Calculated properties

[LDA] V3Te4 in #12, in the V3Se4 lattice: average DOS within approximately ±0.2 eV of the Fermi level = 0.716 states/eV per atom
[PBEsol] TaNb4N5 in P-6m2, -1% uniaxial strain along [11-20]: average DOS within approximately ±0.2 eV of the Fermi level = 0.098 states/eV per atom, ΔE vs. the undeformed cell = 1.792 meV per atom, σ (uniaxial, tension positive) = -5.417 GPa
[PBEsol] Ta in Im-3m, +4.5% biaxial strain in the (110) plane, other dimensions held: average DOS within approximately ±0.2 eV of the Fermi level = 1.494 states/eV per atom, average Fermi velocity = 5.339 10⁵ m/s, ΔE vs. the undeformed cell = 90.47 meV per atom, mean in-plane stress (negative in compression) = 16.58 GPa
[PBE] Co2Br3I in P-6m2: average DOS within approximately ±0.2 eV of the Fermi level = 1.648 states/eV per atom, spin polarisation near the Fermi level = -71.64 %, maximum site-projected spin moment = 1.141 Bohr magnetons
[PBEsol] CuAgInSn in P3m1, +2% biaxial strain in the (10-10) plane: average DOS within approximately ±0.2 eV of the Fermi level = 0.379 states/eV per atom, average Fermi velocity = 9.545 10⁵ m/s, ΔE vs. the undeformed cell = 4.902 meV per atom, mean in-plane stress (negative in compression) = 2.100 GPa
[PBEsol] Cd3SnS4 in #65, in the Cd3ZnS4 lattice: average DOS within approximately ±0.2 eV of the Fermi level = 0.144 states/eV per atom
[LDA] Sn4C3Ge in #156, [0001] axis strained uniaxially by -0.75%: average DOS within approximately ±0.2 eV of the Fermi level = 0.209 states/eV per atom
[RPBE] AgCoCuBi in #156: average DOS within approximately ±0.2 eV of the Fermi level = 0.784 states/eV per atom, average Fermi velocity = 2.563 10⁵ m/s, spin polarisation near the Fermi level = -35.37 %, maximum site-projected spin moment = 1.038 Bohr magnetons
[PBE] SrPbRu2O6 in #121, +0.5% isotropic strain within the (001) plane: average DOS within approximately ±0.2 eV of the Fermi level = 0.489 states/eV per atom, spin polarisation near the Fermi level = -34.03 %, maximum site-projected spin moment = 0.976 Bohr magnetons, ΔE vs. the undeformed cell = 0.466 meV per atom, mean in-plane stress (negative in compression) = 1.236 GPa
[PBE] SnPb2Ge3 in I-4m2: average DOS within approximately ±0.2 eV of the Fermi level = 0.157 states/eV per atom
[r2SCAN] ZrMoN2 in #187: average DOS within approximately ±0.2 eV of the Fermi level = 0.210 states/eV per atom, average Fermi velocity = 2.338 10⁵ m/s
[PBE] fcc Ni: average DOS within approximately ±0.2 eV of the Fermi level = 1.659 states/eV per atom, average Fermi velocity = 2.868 10⁵ m/s, spin polarisation near the Fermi level = -79.17 %, maximum site-projected spin moment = 0.722 Bohr magnetons; vs measured: ordered moment 0.6 μB (fcc, for Ni, 0 K, neutron diffraction)
[PBE] In2Te3, two-dimensional structure, +0.75% in-plane biaxial strain: average DOS within approximately ±0.2 eV of the Fermi level = 0.394 states/eV per atom, ΔE vs. the undeformed cell = 0.748 meV per atom, mean in-plane stress (σ_xx + σ_yy)/2 (negative in compression) = 0.572 N/m
[vdW-DF-cx] GeSi4C in #156, -1% isotropic strain within the (0001) plane: average DOS within approximately ±0.2 eV of the Fermi level = 0.150 states/eV per atom
[PBE] PbHg2SSe2 in P-3m1: average DOS within approximately ±0.2 eV of the Fermi level = 0.165 states/eV per atom, G_VRH = 16.12 GPa, VRH Young's modulus = 44.09 GPa, C11 = 78.38 GPa, C12 = 45.51 GPa, C13 = 42.58 GPa
[LDA] Nb2CS2, two-dimensional structure, +2% uniaxial strain along the shortest lattice vector: average DOS within approximately ±0.2 eV of the Fermi level = 0.283 states/eV per atom, ΔE vs. the undeformed cell = 4.389 meV per atom, σ_2D (uniaxial, tensile positive) = 4.171 N/m
[r2SCAN+D3(BJ)] bcc Ag: average DOS within approximately ±0.2 eV of the Fermi level = 0.269 states/eV per atom, average Fermi velocity = 14.44 10⁵ m/s, total energy with respect to the R-3m structure = 29.60 meV per atom
[PW91] Si3Ge2Sn in #156, [1-100] axis strained uniaxially by -2%: average DOS within approximately ±0.2 eV of the Fermi level = 0.074 states/eV per atom
[PBEsol] Pb4C3Ge in #38, -1% isotropic strain within the (010) plane: average DOS within approximately ±0.2 eV of the Fermi level = 0.190 states/eV per atom, ΔE vs. the undeformed cell = 1.919 meV per atom, mean in-plane stress (negative in compression) = -1.313 GPa
[PBEsol] Cr3Mn3Zn2C2 in #115, -0.75% isotropic strain within the (110) plane: average DOS within approximately ±0.2 eV of the Fermi level = 0.916 states/eV per atom, spin polarisation near the Fermi level = 19.75 %, maximum site-projected spin moment = 2.356 Bohr magnetons
[PBEsol] RuNbN in #156: average DOS within approximately ±0.2 eV of the Fermi level = 0.682 states/eV per atom, average Fermi velocity = 4.248 10⁵ m/s
[PBE] Ga2NSb in #160: average DOS within approximately ±0.2 eV of the Fermi level = 0.320 states/eV per atom, average Fermi velocity = 5.223 10⁵ m/s
[PBEsol] ScHfFe4 in #216, (110) plane strained biaxially by +3%, remaining dimensions unchanged: average DOS within approximately ±0.2 eV of the Fermi level = 0.704 states/eV per atom, spin polarisation near the Fermi level = 14.48 %, maximum site-projected spin moment = 1.832 Bohr magnetons, mean in-plane stress (negative in compression) = 9.969 GPa
[LDA] MnRu3Pt2Pd2 in Pmmm, on the lattice of MnFe3Pt2Pd2: average DOS within approximately ±0.2 eV of the Fermi level = 1.148 states/eV per atom, spin polarisation near the Fermi level = 10.13 %, maximum site-projected spin moment = 1.331 Bohr magnetons